| formula | symmetry | experiment | theory | remark | result |
|---|---|---|---|---|---|
| HgBe3Te4 | P-43m | - | r²SCAN | doubtful | mean electronic relative permittivity 8.161; long-wavelength refractive index (mean over directions) 2.857 |
| distrontium silicate | I4/mmm | Sr2SiO4 (phase not stated): refractive index 1.732 (at 589 nm, middle principal value) | AM05 | - | mean electronic relative permittivity 3.817; long-wavelength refractive index (mean over directions) 1.954; birefringence (extraordinary less ordinary index) -0.015 |
| BiTlNa2Br6 | R3 | - | GGA-PBEsol | - | mean electronic relative permittivity 4.157; long-wavelength refractive index (mean over directions) 2.039; birefringence (extraordinary less ordinary index) 0.013 |
| Mg5SSe4 | I4/mmm | - | LDA | - | mean electronic relative permittivity 6.510; long-wavelength refractive index (mean over directions) 2.551; birefringence (extraordinary less ordinary index) -0.005 |